Q: What does MACE-MPA-0 (machine-learned potential) give for IrCoAl2 (P4/mmm)?
A: The ΔE_f is -0.77 eV atom⁻¹.

Task: estimate the hybrid DFT (HSE06) result for ordered Sr0.5Ca0.5F (R-3m, #166).
Answer: ΔE_f -2.97 eV atom⁻¹

Q: What does MS2 give for the magnesium manganese sulfide Mg5MnS6 (C2/m, #12) (remark: doubtful: it includes the strain energy of another functional's geometry)?
A: The ΔE_f is -1.44 eV atom⁻¹.

Task: estimate the DFT (LDA) result for the cesium indium bismuth iodide Cs2InBiI6 (R-3, #148) (remark: doubtful: it includes the strain energy of another functional's geometry).
Answer: ΔE_f -1.22 eV atom⁻¹

Q: What does DFT (r2SCAN) give for Ta2CrS5Se (Cm, #8) (remark: doubtful: it includes the strain energy of another functional's geometry)?
A: The ΔE_f is -1.03 eV atom⁻¹.

Task: estimate the DFT (LDA) result for intermetallic Ba9In4 (I4/m, #87) (remark: doubtful: it includes the strain energy of another functional's geometry).
Answer: ΔE_f -0.34 eV atom⁻¹

Q: What does r²SCAN+SOC give for Ru3PtGeSi3 (P4mm) (remark: doubtful: it includes the strain energy of another functional's geometry)?
A: The ΔE_f is -0.37 eV atom⁻¹.

Task: estimate the DFT (LDA) result for the hafnium manganese oxide HfMn5O6 (P-6, #174) (remark: not the ground state; doubtful: it includes the strain energy of another functional's geometry).
Answer: ΔE_f -1.49 eV atom⁻¹

Q: What does MACE-MPA-0+D3(BJ) (machine-learned potential) give for In3GaTe3Se (Pm)?
A: The ΔE_f is -0.33 eV atom⁻¹.

Q: What does DFT (r2SCAN) give for AlInGe2O7 (Imma, #74)?
A: The ΔE_f is -2.04 eV atom⁻¹.

Q: What does MACE-MPA-0 (machine-learned potential) give for ordered Ba2CuO2I0.5Cl0.5Br (Amm2, #38)?
A: The ΔE_f is -2.01 eV atom⁻¹.

Q: What does r²SCAN-L give for the palladium silver telluride Pd8AgTe2 (C2/m, #12) (remark: doubtful: it includes the strain energy of another functional's geometry)?
A: The ΔE_f is -0.16 eV atom⁻¹.

Q: What does DFT-PBEsol give for V4AlGa5 (P1)?
A: The ΔE_f is -0.21 eV atom⁻¹.

Task: estimate the WC result for TiSiC2 (Pmc21, #26) (remark: doubtful: it includes the strain energy of another functional's geometry).
Answer: ΔE_f -0.13 eV atom⁻¹

Q: What does BEEF-vdW give for Na4Zn2TiSnS2Se6 (Cm, #8) (remark: doubtful: it includes the strain energy of another functional's geometry)?
A: The ΔE_f is -0.89 eV atom⁻¹.

Q: What does vdW-DF2 give for intermetallic TaIrRh (P63/mmc, #194) (remark: doubtful: it includes the strain energy of another functional's geometry)?
A: The ΔE_f is -0.44 eV atom⁻¹.

Q: What does DFT (r2SCAN) give for the niobium rhenium selenide Nb3ReSe8 (Cm, #8) (remark: doubtful: it includes the strain energy of another functional's geometry)?
A: The ΔE_f is -0.88 eV atom⁻¹.

Q: What does TM give for intermetallic Ti7Cr6 (R-3m, #166) (remark: doubtful: it includes the strain energy of another functional's geometry)?
A: The ΔE_f is 0.05 eV atom⁻¹.

Task: estimate the PET-OMat-S+D3(BJ) (machine-learned potential) result for ordered In0.75Ga0.25Se0.75S0.25 (Pmc21, #26).
Answer: ΔE_f -0.52 eV atom⁻¹

Task: estimate the rMS-RPBEl result for a sheet of Ni5AsTe2 (I4/mmm) (1 layer) (remark: doubtful: it includes the strain energy of another functional's geometry).
Answer: ΔE_f -0.24 eV atom⁻¹

Task: estimate the DFT (LDA) result for intermetallic LaCuGa3 (I4mm, #107).
Answer: ΔE_f -0.59 eV atom⁻¹

Task: estimate the MACE-MPA-0+D3(BJ) (machine-learned potential) result for ordered Hg0.4Zn0.6Se0.8Te0.2 (R3m, #160).
Answer: ΔE_f -0.40 eV atom⁻¹

Q: What does PET-MAD-S 1.6 (machine-learned potential) give for the tantalum titanium vanadium silicide Ta3TiV4Si4 (I4mm, #107)?
A: The ΔE_f is -0.67 eV atom⁻¹.

Task: estimate the hybrid DFT (HSE06) result for ordered K0.5Na0.5TaO3 (P4/mmm, #123) (remark: doubtful: two programs disagree under PBEsol).
Answer: ΔE_f -2.76 eV atom⁻¹